r2SCAN shifted to the HSE06 gap run on potassium sodium fluoride (KNa₄F₅) [C2/m] finished: long-wavelength refractive index = 1.35, optical dielectric constant = 1.82, optical constant n at 589 nm = 1.36, birefringence in the long-wavelength limit = 0.002, double refraction for 589 nm light = 0.002, Abbe number Vd = 100
r2SCAN+rVV10 shifted to the HSE06 gap run on BaSr5S6 [C2/m] finished: long-wavelength refractive index = 2.08, optical dielectric constant = 4.32, optical constant n at 589 nm = 2.16, birefringence in the long-wavelength limit = 0.001, double refraction for 589 nm light = 0.001, Abbe number Vd = 18
r2SCAN+U shifted to the HSE06 gap run on calcium cobalt iron oxide (Ca₆Co₃FeO₁₂) [C2] finished: long-wavelength refractive index = 2.11, optical dielectric constant = 4.44, optical constant n at 589 nm = 2.20, birefringence in the long-wavelength limit = 0.197, double refraction for 589 nm light = 0.262, direct absorption edge (α = 1 μm⁻¹) = 2.82 eV
r2SCAN shifted to the HSE06 gap run on lithium tantalum niobium oxide (Li₂TaNbO₄) [P6̄m2] finished: long-wavelength refractive index = 2.72, optical dielectric constant = 7.39, optical constant n at 589 nm = 3.02, birefringence in the long-wavelength limit = 0.892, double refraction for 589 nm light = 1.244, direct absorption edge (α = 1 μm⁻¹) = 2.24 eV
r2SCAN shifted to the HSE06 gap run on ScAlCO [R3̄m] finished: long-wavelength refractive index = 2.62, optical dielectric constant = 6.85, optical constant n at 589 nm = 2.87, birefringence in the long-wavelength limit = 0.105, double refraction for 589 nm light = 0.163, direct absorption edge (α = 1 μm⁻¹) = 2.93 eV
r2SCAN+rVV10 shifted to the HSE06 gap run on CaZn(TeO₃)₂ [C2/c] finished: long-wavelength refractive index = 1.87, optical dielectric constant = 3.49, optical constant n at 589 nm = 1.91, birefringence in the long-wavelength limit = 0.071, double refraction for 589 nm light = 0.078, Abbe number Vd = 28
r2SCAN+U+rVV10 shifted to the HSE06 gap run on CsMnI2Cl [P4/mmm] finished: long-wavelength refractive index = 1.99, optical dielectric constant = 3.95, optical constant n at 589 nm = 2.06, birefringence in the long-wavelength limit = 0.102, double refraction for 589 nm light = 0.131, Abbe number Vd = 19
r2SCAN+U shifted to the HSE06 gap run on strontium nickel indium oxide (Sr₃NiInO₆) [P2₁/c] finished: long-wavelength refractive index = 2.04, optical dielectric constant = 4.15, optical constant n at 589 nm = 2.15, birefringence in the long-wavelength limit = 0.106, double refraction for 589 nm light = 0.138, direct absorption edge (α = 1 μm⁻¹) = 2.50 eV
r2SCAN+rVV10 shifted to the HSE06 gap run on rubidium potassium protactinium chloride (RbKPaCl₆) [P3̄1c] finished: long-wavelength refractive index = 1.58, optical dielectric constant = 2.48, optical constant n at 589 nm = 1.59, birefringence in the long-wavelength limit = 0.014, double refraction for 589 nm light = 0.015, Abbe number Vd = 48
r2SCAN+rVV10 shifted to the HSE06 gap run on C₄H₆N₂O [Fdd2] finished: long-wavelength refractive index = 1.68, optical dielectric constant = 2.82, optical constant n at 589 nm = 1.71, birefringence in the long-wavelength limit = 0.190, double refraction for 589 nm light = 0.206, Abbe number Vd = 33
r2SCAN+U shifted to the HSE06 gap run on YCrTiO5 [Pbam] finished: long-wavelength refractive index = 2.11, optical dielectric constant = 4.47, optical constant n at 589 nm = 2.17, birefringence in the long-wavelength limit = 0.033, double refraction for 589 nm light = 0.037, Abbe number Vd = 29
r2SCAN shifted to the HSE06 gap run on praseodymium copper antimonide (Pr₃Cu₃Sb₄) [I4̄3d] (remark: 4f levels left out) finished: long-wavelength refractive index = 4.67, optical dielectric constant = 21.8, optical constant n at 589 nm = 5.01, direct absorption edge (α = 1 μm⁻¹) = 0.73 eV, theoretical absorption onset energy minus bandgap = 0.27 eV, direct absorption edge (α = 10 μm⁻¹) = 1.32 eV
r2SCAN+rVV10 shifted to the HSE06 gap run on sodium bismuth gallium bromide (Na₂BiGaBr₆) [R3] finished: long-wavelength refractive index = 2.12, optical dielectric constant = 4.48, optical constant n at 589 nm = 2.27, birefringence in the long-wavelength limit = 0.010, double refraction for 589 nm light = 0.011, Abbe number Vd = 7.8
r2SCAN+rVV10 shifted to the HSE06 gap run on NaTlNbCl6 [P-31c] finished: long-wavelength refractive index = 1.93, optical dielectric constant = 3.73, optical constant n at 589 nm = 1.78, birefringence in the long-wavelength limit = 0.038, double refraction for 589 nm light = 0.100, direct absorption edge (α = 1 μm⁻¹) = 1.55 eV
r2SCAN+rVV10 shifted to the HSE06 gap run on SbF5 [I4/m] finished: long-wavelength refractive index = 1.50, optical dielectric constant = 2.24, optical constant n at 589 nm = 1.51, birefringence in the long-wavelength limit = 0.039, double refraction for 589 nm light = 0.041, Abbe number Vd = 70
r2SCAN shifted to the HSE06 gap run on calcium zirconium oxide (CaZrO₃) [R3c] finished: long-wavelength refractive index = 1.96, optical dielectric constant = 3.84, optical constant n at 589 nm = 2.00, birefringence in the long-wavelength limit = 0.040, double refraction for 589 nm light = 0.043, Abbe number Vd = 40 [measured: CaZrO3 (orthorhombic perovskite, Pnma): refractive index = 2.06 (at 589 nm, greatest principal value)]